Simulation summary

Compound & Space group & System & Method & Remark & Result \\
\hline
zinc-blende GaAs & F-43m & Au on Ga's site, net spin 2 μB at charge 0 and 1 μB at charge -1 & HISS & the spin is unsure; such barriers missed their lab check, and real ones can be far lower & Marcus capture barrier (electron capture at charge 0) 2.19 eV; Marcus capture barrier (hole capture at charge -1) 0.23 eV \\
a-La₂O₃/a-SiO₂ interface with a nearby oxygen vacancy & - & 2.4 Å into the amorphous La2O3 from interface 1, total charge 0, reaction: the O vacancy + H2 → 2 H on its cations & r2SCAN & one path at one site in one model; the start was held apart, and is no minimum; a doubtful saddle; no saddle lies above both ends; a lower spin state wasn't relaxed; only H's modes are counted; not checked against measurements & zero-point correction to the forward barrier (with hydrogen) 0.000 eV; zero-point correction to the forward barrier (with deuterium) 0.000 eV; zero-point correction to the reverse barrier (with hydrogen) 0.117 eV; zero-point correction to the reverse barrier (with deuterium) 0.083 eV; zero-point correction to the reaction energy (with hydrogen) -0.117 eV; zero-point correction to the reaction energy (with deuterium) -0.083 eV \\
HCHO(ads) → CH₂(ads) + O(ads) on Ir(111) at a PF₃ precoverage of 2.9 nm⁻² & - & lateral cell area: 1.03 nm² & r²SCAN+rVV10//rev-vdW-DF2 & the same calculation in rev-vdW-DF2 missed its lab check on clean surfaces' barriers & activation barrier from the adsorbed reactant 1.07 eV; energy of the transition state less that on the clean surface, both relative to the gas 0.07 eV \\
a-Al₂O₃-coated a-InGaZnO₄ & - & added N atom (bonded to 1 Ga at 1.78 Å, 2 Al at 1.83 to 1.95 Å and 1 In at 2.34 Å; 0.2 Å into the amorphous Al2O3 from the interface) at an O vacancy with 2 N in place of 2 O beside it (charge 0; 0.6 Å into the amorphous InGaZnO4 from the interface) in a stack & PBEsol ΔSCF on HSE06 geometries & atoms' shifts narrowly missed their lab check; one small model of the interface; includes a wider rearrangement of the stack & core-level N 1s binding energy (on a scale that puts the mean O 1s line of the amorphous Al2O3 at 531 eV, calibrated to one measured line of each element) 396.59 eV \\
a-GaZnO (Ga:Zn = 1:2) & - & Ga atom (with a share of the trapped electrons; neighbours O at 1.90, 1.94 and 1.97 Å; nearest metal Zn at 2.40 Å; 1.92 Å from the defect) at an O vacancy holding one H (charge -1; as H on metal; the missing O was bonded to 2 Ga and 1 Zn; nearest metals Zn at 1.8 Å, Ga at 1.9 Å, Ga at 2.1 Å, Zn at 2.7 Å and Ga at 3.4 Å) & HSE06 on r²SCAN geometries & such values missed their lab check; a learned potential made the glass; metals trap two of the electrons, and in HSE06 such forms are almost never as stable as charge +1 & quadrupole coupling C_Q of ⁷¹Ga -28.9 MHz; field-gradient asymmetry η 0.26 \\
tetragonal ZrSiO₄ & #141 & Znᵢ center & r²SCAN with HSE06 band edges & a lower state may be missing; a charge may not be stable & zero phonon line (hole capture at charge +1) 5.10 eV; relaxation energy (hole capture at charge +1) 1.13 eV; mean phonon energy (hole capture at charge +1) 77 meV; classical barrier to nonradiative capture (hole capture at charge +1) 3.47 eV; emission width at 300 K (hole capture at charge +1) 0.73 eV \\
CH₃CH(CH₃)OH(ads) → CH₃CH(CH₂)OH(ads) + H(ads) on Ru(0001) at a CO precoverage of 9.8 nm⁻² & - & lateral cell area: 1.02 nm² & harmonic transition-state theory on r²SCAN+rVV10//rev-vdW-DF2 & the same calculation in rev-vdW-DF2 missed its lab check on clean surfaces' barriers; any barrier to entering the layer is left out; may be too fast, as any rise to the separated fragments isn't counted & log10 of the reaction probability per collision from the gas (300 °C, if the layer doesn't block it) -2.8 \\
HCHO(ads) → HCO(ads) + H(ads) on RuAl(110) with mixed Al/Ru termination & - & - & optB88-vdW//rev-vdW-DF2 & not checked against measurements & reaction energy (each species adsorbed separately) -0.54 eV \\
amorphous SiO₂ with 2.1 OSiMe3 and 2.1 OH groups per nm² & - & recoil ejection of OH from the surface, COM kick to OH along the outward normal, 1 O-Si bond to slab, group's O at depth 4.09 Å from topmost atom, A_cell = 1.45 nm², T = 0 K & r2SCAN & not checked against measurements; a learned potential made the glass & frozen-atom removal energy (to take neutral OH far away with every atom frozen) 6.06 eV \\
hydroxylated (0001) surface of α-Al₂O₃ at a bridging OH coverage of 15.3 nm⁻² & - & band of the symmetric Hf-O stretch of O bonded to two Al and Hf (mixed with the Al-O stretch of O bonded to two Al and Hf; skeletal bend at Al bonded to six O; one mode per cell) at the reacting site after the step O-H* + O-Hf(OH)3* → (O)2Hf(OH)2* + H2O (earlier: HfCl4 binds at O-H and loses Cl as HCl, then H2O replaces the grafted group's Cl with OH, releasing HCl (three times)), A_cell = 1.4 nm² & rev-vdW-DF2 & not checked against measurements; the product may have lower forms & infrared intensity (per cell, field normal to the surface) 69 km/mol \\
wurtzite AlN & P63mc & Mg on Al's site next to interstitial H, charge -1, spin 1/2, about Cs symmetry, nucleus: Al with 4 N at 1.87 to 1.92 Å and 1 H at 1.97 Å, 1.97 Å from the atom with the most spin, mean of 2 alike & r²SCAN on HSE06 geometries & this charge is never the stable one; the isotropic part lacks core polarization & isotropic ²⁷Al hyperfine coupling a -10.9 MHz; axial ²⁷Al hyperfine coupling b (A∥ = a + 2b) 1.20 MHz \\
amorphous 1:1:4 indium-gallium-zinc oxide & - & Zn atom (bonded to 5 O at 1.93 to 2.40 Å), defect-free quenched configuration #5 & HSE06 on r²SCAN geometries & such values missed their lab check; a learned potential made the glass; the sign means little, as η is near 1 & quadrupole coupling C_Q of ⁶⁷Zn 20.9 MHz \\
cubic Ta & #229 & Sᵢ center, p(S₂) = 1 bar, compound formation neglected & RPBE on rescaled r²SCAN geometries & not checked against measurements; beyond the dilute limit, so only a formal value & log10 of the solubility in S atoms per host atom (100 °C) 1.3; log10 of the solubility in S atoms per host atom (400 °C) -1.4 \\
ordered Hf₀.₅Zr₀.₅O₂ & #7 & F_O–W_Hf center, polar orthorhombic phase, Hf and Zr in alternate (001) planes, charge +1, spin 1, on the O site with 2 Hf and 1 Zr at a mean 2.11 Å, about C1 symmetry, nucleus: Zr with 7 O at 2.03 to 2.29 Å, 3.38 Å from the atom with the most spin & PBEsol on HSE06 geometries & not checked against measurements & quadrupole coupling eQVzz/h of ⁹¹Zr 22.5 MHz \\
Si(100)-(2×1), with one H on each dimer atom, then modified (H replaced by I: 5.1 per nm²) & - & recoil ejection of I from the surface, kick along the outward normal to the I atom, which has 1 I-Si bond to the surface and is outermost, 1.18 nm² cell at 0 K, one trajectory after a recoil of 4.136 eV & r²SCAN molecular dynamics & - & rise of the I (at 22.79 fs) 0.55 Å; rise of the I (at 44.79 fs) 1.01 Å; rise of the I (at 73.39 fs) 1.51 Å; rise of the I (at 112.99 fs) 2.01 Å; rise of the I (at 165.79 fs) 2.52 Å \\
carbon-doped polar orthorhombic ZrO₂ (space group Pca2_1), C on 1.56% of anion sites, compensating V_O on 1.56% of O sites & - & Zr₃₂CO₆₂ supercell, zero stress & r2SCAN & - & mean static permittivity (at fixed strain) 28.1; static permittivity along the long axis a (at fixed strain) 21.8; static permittivity along b (at fixed strain) 30.1; static permittivity along the polar axis c (at fixed strain) 32.3 \\
pristine cobalt (0001) substrate & - & Mo atom (in C5MoO5; bonded to 5 C, and to 3 Co of the surface) of the adsorbed product of the step Mo(CO)6 → Mo(CO)5* + CO*, surface concentration Γ = 1.19 nm⁻² & r²SCAN+rVV10 & the product may have lower forms & shortest bond length Mo-C 1.99 Å; longest bond length Mo-C 2.14 Å; shortest bond length Mo-Co (to the surface) 2.54 Å; longest bond length Mo-Co (to the surface) 3.07 Å; height above the adsorbate-free surface's top heavy atom 2.3 Å \\
Si vacancy with added 4 H near the interface of pseudomorphic Si0.75Ge0.25 on Si(001) & - & Si₀.₇₅Ge₀.₂₅ side of interface 1, d = 3.4 Å & HSE06 & one site in one model; shallow levels aren't counted & stable charge across the gap of Si0.75Ge0.25 0.00 e \\
orthorhombic TiSi & #62 & Au diffusing by the vacancy mechanism, replacing silicon, paired with a silicon vacancy, axes b < c < a, rich limits from the pure elements or spontaneous vacancy formation, competing compounds not considered & RPBE on r²SCAN geometries & the same calculation in r2SCAN missed its lab check; diffusion in real samples may be far faster & activation energy of diffusion with equilibrium vacancies (Ti-rich) 3.84 eV; activation energy of diffusion with equilibrium vacancies (Si-rich) 5.32 eV \\
Ni & Fm-3m & Zn migration by the vacancy mechanism, path: the lowest for long-range travel, on Ni's site, paired with a vacancy of Ni & RPBE & this method missed its lab check & migration barrier at a hydrostatic volume change of -1.5% 1.140 eV; migration barrier at a hydrostatic volume change of +1.5% 1.077 eV; migration barrier at -2% biaxial strain in the (111) plane in the most favourable orientation 1.148 eV; migration barrier at +2% biaxial strain in the (111) plane in the most favourable orientation 1.049 eV; migration barrier at -1% strain under uniaxial stress along [100] in the most favourable orientation 1.074 eV; migration barrier at +1% strain under uniaxial stress along [100] in the most favourable orientation 1.040 eV \\
amorphous 2:3:1 indium-gallium-zinc oxide & - & O atom (bonded to 1 In and 2 Ga at 1.82 to 2.26 Å) (the lower in coupling of 2 such), defect-free quenched configuration #3 & HSE06 on r²SCAN geometries & such values missed their lab check; a learned potential made the glass & quadrupole coupling C_Q of ¹⁷O 5.09 MHz \\
diffusion of the interstitial N in bulk NiAl & - & - & rev-vdW-DF2 & the same calculation in r2SCAN missed its lab check & migration barrier 0.46 eV \\
monoclinic (P21/c) Hf0.5Zr0.5O2 with Ti on 12.5% of the cation sites & - & clamped to the polar phase's (001) plane at -2% biaxial strain, in its own lowest orientation, one quasi-random Hf14Zr14Ti4O64 cell & r²SCAN+rVV10 & not checked against measurements & energy relative to the polar Pca21 film -38.6 meV per formula unit \\
cubic ScAl & #221 & Cr diffusing by the vacancy mechanism, on the Al sublattice, in a pair with one Al vacancy & PBEsol on r²SCAN geometries & the same calculation in r2SCAN missed its lab check; the whole cell distorts, so it may depend on the cell's size; an upper bound & activation energy of diffusion at a fixed vacancy concentration 2.74 eV \\
zincblende GaP & #216 & V_P–Hᵢ center, charge -1, spin 1/2, about Cs symmetry, nucleus: H with 1 Ga at 1.59 Å, part of the defect, 2.29 Å from the atom with the most spin & PBEsol on HSE06 geometries & - & isotropic ¹H hyperfine coupling a -7.91 MHz; axial ¹H hyperfine coupling b (A∥ = a + 2b) 6.83 MHz; net spin on the atom (in its Voronoi cell) 0.081 electrons \\
cubic SrTiO3 (Pm-3m) with Si on 12.5% of the Ti sites (2.1×10²¹ cm⁻³) & - & periodic array of neutral dopants, at the undoped r2SCAN lattice, no spin-orbit coupling & HSE06 on r²SCAN geometries & this method missed its lab check & calculated change in the band gap on doping (between the host-like band edges) -0.066 eV \\
cubic MgO & #225 & Mg primary knock-on atom (PKA), struck atom coordinated to 6 O, 184 atoms per cell, 0 K, momentum transfer along [-1 0.09 0.76], 37° off the direction to a bonded atom, Mg lying 2.9 Å downrange at a lateral offset of 0.5 Å & r²SCAN molecular dynamics & - & farthest excursion of the struck atom (after a recoil of 11.9 eV) 1.34 Å; farthest excursion of the struck atom (after a recoil of 17.2 eV) 1.63 Å; farthest excursion of the struck atom (after a recoil of 20.6 eV) 1.79 Å; farthest excursion of the struck atom (after a recoil of 24.8 eV) 1.94 Å; farthest excursion of the struck atom (after a recoil of 29.7 eV) 2.07 Å; farthest excursion of the struck atom (after a recoil of 35.7 eV) 2.18 Å \\
gas-phase dissociative ionization e⁻ + ScH(tBu)2 → Sc(tBu)2 + H⁺ + 2 e⁻ & - & - & ωB97M-V//ωB97X-D3(BJ) & not checked against measurements & thermochemical threshold energy at 0 K 16.77 eV \\
TiSi2 & Fddd & randomly placed W atoms on Ti sites, 2.9 per 100 lattice sites, or 9% of the Ti sites & r²SCAN on PBEsol geometries & - & rough share of the projected density of states at the Fermi level (on Ti) 77 %; rough share of the projected density of states at the Fermi level (on Si) 17 %; rough share of the projected density of states at the Fermi level (on W) 6 % \\
hexagonal Pd₂Si & #189 & Sbᵢ migration & RPBE on r²SCAN geometries & not checked against measurements; a lower, disordered structure isn't counted & migration barrier (along [001]) 2.82 eV; upper bound on the migration barrier (in all three dimensions) 3.37 eV; solution energy at the highest saddle (against bulk Sb) 3.84 eV \\
HfO₂(001) (monoclinic, clean surface) & - & C atom (in CH3; bonded to 3 H, and to 2 Hf of the surface) of reacted AlMe2(OiPr) (split into C4H10AlO (on Hf and O) and CH3 (on Hf)), surface concentration Γ = 0.95 nm⁻² & HSE06 ΔSCF on r²SCAN+rVV10 geometries & its lab check passed, but had no case like this; the surface is metastable, as it has a lower form; other products may be lower & core-level C 1s binding energy (from the vacuum level of the adsorbate-free surface, calibrated to one measured line) 288.78 eV \\
Nb(N(CH₃)₂)5(g) + H₂O₂(g) → Nb(N(CH₃)₂)4(OOH)(g) + HN(CH₃)₂(g) & - & - & r²SCAN-D4//ωB97X-D3(BJ) & the same calculation in ωB97M-V missed its lab check on transition metals' reaction enthalpies & reaction enthalpy at 298 K -82.7 kJ/mol \\